| Crystal | Symmetry | System | Functional | Remark | Result |
|---|---|---|---|---|---|
| MoN | Pnma | V_Mo–F complex, V_Mo-trapped F, 2 Mo/3 N coordination, host N relaxed away from lattice sites, V_Mo formation counted, referenced to F$_2$(g) and pure Mo | DFT-r2SCAN | not checked against measurements; the defect's cell may have distorted, which slightly raises its energy | solution energy without ZPE correction 0.42 eV; heat of solution with zero-point correction 0.47 eV |
| La_i in amorphous HfSiO$_4$ | - | q = +3, E$_F$ = E$_g$/2 above the VBM, average of the lowest-energy sites of all cells | PBEsol on r2SCAN geometries | not checked against measurements; a learned potential made the glass; the glass settled further in some cells | solution energy with respect to elemental bulk La -4.61 eV; insertion energy relative to an isolated La atom -9.35 eV |
| Y_i in amorphous Ru$_{80}$P$_{20}$ | - | inserted into the largest voids, then relaxed, average over sites | DFT-r2SCAN | not checked against measurements; a learned potential made the glass | solution energy with respect to elemental bulk Y -0.41 eV |
| NbC | Fm$\bar{3}$m | Ir$_{\mathrm{C}}$ defect | PBEsol on r2SCAN geometries | not checked against measurements; the ideal crystal is unstable in this method | defect formation energy of dissolved Ir, carbon chemical potential from diamond, Ir from its bulk 4.42 eV |
| IrSi | Pnma | V on Ir's site | optB86b-vdW on r2SCAN geometries | not checked against measurements | dissolution energy of V with elemental bulk V and Ir as reference states 0.67 eV |
| Ta$_2$AlC | P6$_3$/mmc | Ge$_{\mathrm{Al}}$ defect | PBEsol on r2SCAN geometries | not checked against measurements | dissolution energy of Ge with elemental bulk Ge and Al as reference states 0.15 eV |
| Ag_i in amorphous Ta$_2$N | - | inserted into the largest voids, then relaxed, average over sites | PBEsol on r2SCAN geometries | not checked against measurements; a learned potential made the glass; an estimate, as the glass settled further at some sites | solution energy with respect to elemental bulk Ag 1.15 eV |
| TiB$_2$ | P6/mmm | Cr$_{\mathrm{Ti}}$ defect, chemical-potential range limited by precipitation of the pure elements or by vacancies forming spontaneously, without other compounds as competing phases | DFT-r2SCAN | not checked against measurements; may not be converged with the cell's size | Cr impurity formation energy in the Ti-rich limit, referenced to bulk Cr 2.81 eV; Cr impurity formation energy in the B-rich limit, referenced to bulk Cr -0.56 eV |
| CoSi$_2$ | Fm$\bar{3}$m | Ir$_{\mathrm{i}}$ defect | PBEsol on r2SCAN geometries | not checked against measurements; it pushes an atom of Co off its site | Ir defect formation energy (reference: elemental bulk Ir) -0.68 eV |
| an extra Au atom in amorphous Cu50Zr50 | - | relaxed from the largest voids, mean over sites | DFT-r2SCAN | not checked against measurements; a learned potential made the glass | solution energy with respect to elemental bulk Au -0.74 eV |
| IrAl | Pm-3m | Cu on Al's site | optB86b-vdW on r2SCAN geometries | not checked against measurements; may not be converged with the cell's size | dissolution energy of Cu with elemental bulk Cu and Al as reference states 1.12 eV |
| amorphous HfAl2O5 | - | one Ne atom, at one cell's lowest site, centred 2.43 Å from the nearest atom of the undisturbed glass, closest contact Ne to O 2.54 Å | PBE0-D3(BJ) on r2SCAN+rVV10 geometries | not checked against measurements; a learned potential made the glass | gas insertion energy E$_{ins}$ (w.r.t. the free gas, negative for binding) 0.33 eV |
| HfC | Fm-3m | Zn on Hf's site | RPBE on r2SCAN geometries | not checked against measurements | dissolution energy of Zn with elemental bulk Zn and Hf as reference states 6.28 eV |
| an extra Mo atom in amorphous SiOₓ with x = 1.75 | - | charge +1, Fermi level at mid-gap, mean over cells' lowest sites | HSE06 on r2SCAN geometries | not checked against measurements; the glass is a bond-switching model | insertion energy relative to an isolated Mo atom -0.66 eV |
| amorphous-phase SnO$_2$ | - | one Ne atom, most stable site in a single supercell, center 1.88 Å from the nearest unperturbed host atom, shortest guest–host distance d(Ne–O) = 2.38 Å | r2SCAN+rVV10 | not checked against measurements; a learned potential made the glass | gas insertion energy E$_{ins}$ (w.r.t. the free gas, negative for binding) 0.66 eV; zero-point energy correction to the solution energy 0.04 eV |
| Ti$_5$Si$_3$ | P6$_3$/mcm | substitutional vanadium on the Ti site, energetically preferred site among the inequivalent ones | DFT-r2SCAN | not checked against measurements | dissolution energy of V with elemental bulk V and Ti as reference states 0.04 eV |
| TiAl | P4/mmm | Ar$_{\mathrm{i}}$ defect, most stable interstitial site, Ar with 1 Al + 4 Ti neighbours, Al host atoms relaxed away from ideal sites, relative to a free Ar atom | r2SCAN+rVV10 on rescaled r2SCAN geometries | not checked against measurements; run without spin, though r2SCAN would give the crystal moments | solution energy without ZPE correction 8.36 eV; impurity solution energy after r2SCAN zero-point correction 8.41 eV |
| W | Pm-3n | Re on W's site, the lowest of the inequivalent sites | PBEsol on r2SCAN geometries | not checked against measurements | Re defect formation energy (reference: elemental bulk Re) -0.25 eV |
| NbB$_2$ | P6/mmm | Mo$_{\mathrm{Nb}}$ defect | optB86b-vdW on r2SCAN geometries | not checked against measurements | dissolution energy of Mo with elemental bulk Mo and Nb as reference states 1.39 eV |
| TaC | Fm-3m | Re on Ta's site | PBEsol on r2SCAN geometries | not checked against measurements | dissolution energy of Re with elemental bulk Re and Ta as reference states 2.87 eV |
| Ta$_4$N$_5$ | I4/m | Sc$_{\mathrm{Ta}}$ defect, chemical-potential range limited by precipitation of the pure elements or by vacancies forming spontaneously, without other compounds as competing phases | PBEsol on r2SCAN geometries | not checked against measurements | Sc impurity formation energy in the Ta-rich limit, referenced to bulk Sc -1.58 eV; Sc impurity formation energy in the N-rich limit, referenced to bulk Sc -4.42 eV |
| TiSi$_2$ | Fddd | Ir$_{\mathrm{Ti}}$ defect, chemical-potential range limited by precipitation of the pure elements or by vacancies forming spontaneously, without other compounds as competing phases | DFT-r2SCAN | not checked against measurements | Ir impurity formation energy in the Ti-rich limit, referenced to bulk Ir 0.72 eV; Ir impurity formation energy in the Si-rich limit, referenced to bulk Ir -0.87 eV |
| NbSi$_2$ | P6$_2$22 | Ta$_{\mathrm{Si}}$ defect | DFT-r2SCAN | not checked against measurements | dissolution energy of Ta with elemental bulk Ta and Si as reference states 1.98 eV |
| Ta5N6 | P63/mcm | Rh on N's site | RPBE on r2SCAN geometries | not checked against measurements | solution energy of Rh relative to bulk Rh and N$_2$ 3.07 eV |
| interstitial Sn in amorphous SiOCN containing 11% H | - | q = +1, E$_F$ = E$_g$/2 above the VBM, average of the lowest-energy sites of all cells | PBEsol on r2SCAN geometries | not checked against measurements; the glass is a bond-switching model | solution energy with respect to elemental bulk Sn 2.43 eV; insertion energy relative to an isolated Sn atom -1.14 eV |
| IrO$_2$ | P4$_2$/mnm | Os$_{\mathrm{i}}$ defect | RPBE on r2SCAN geometries | not checked against measurements; it pushes an atom of Ir off its site | Os defect formation energy (reference: elemental bulk Os) 5.59 eV |
| Ni$_2$Si | Pnma | Ga$_{\mathrm{Ni}}$ defect, most stable of the symmetry-inequivalent sites, chemical-potential limits from the pure elements or the onset of spontaneous vacancies, other compounds neglected | PBEsol on r2SCAN geometries | not checked against measurements | Ga impurity formation energy in the Ni-rich limit, referenced to bulk Ga 1.57 eV; Ga impurity formation energy in the Si-rich limit, referenced to bulk Ga 0.64 eV |
| Cr_i in amorphous Si$_3$N$_4$ | - | charge state 0, ground-state site in each structural model, averaged over models | PBEsol on r2SCAN geometries | not checked against measurements; a learned potential made the glass; the guest binds to a flaw of the glass in some cells; the glass settled further in some cells | solution energy with respect to elemental bulk Cr 1.12 eV; insertion energy relative to an isolated Cr atom -3.63 eV |
| RuTi | Pm$\bar{3}$m | Zn$_{\mathrm{Ru}}$ defect | optB86b-vdW on r2SCAN geometries | not checked against measurements | dissolution energy of Zn with elemental bulk Zn and Ru as reference states 1.37 eV |
| Ni$_2$Al$_3$ | P$\bar{3}$m1 | Si$_{\mathrm{Ni}}$ defect, chemical-potential range limited by precipitation of the pure elements or by vacancies forming spontaneously, without other compounds as competing phases | RPBE on r2SCAN geometries | not checked against measurements | Si impurity formation energy in the Ni-rich limit, referenced to bulk Si 1.69 eV; Si impurity formation energy in the Al-rich limit, referenced to bulk Si 0.20 eV |
| interstitial Rh atom in densified a-SiO$_2$ | - | q = +2, E$_F$ = E$_g$/2 above the VBM, average of the lowest-energy sites of all cells | PBEsol on r2SCAN geometries | not checked against measurements; the glass is a bond-switching model | solution energy with respect to elemental bulk Rh 6.14 eV; insertion energy relative to an isolated Rh atom -0.54 eV |
| Pd2Si | P-62m | Ca on Pd's site, the lowest of the inequivalent sites, rich limits set by the pure elements or spontaneous vacancies, ignoring other compounds | optB86b-vdW on r2SCAN geometries | not checked against measurements | Ca impurity formation energy in the Pd-rich limit, referenced to bulk Ca -0.11 eV; Ca impurity formation energy in the Si-rich limit, referenced to bulk Ca -1.12 eV |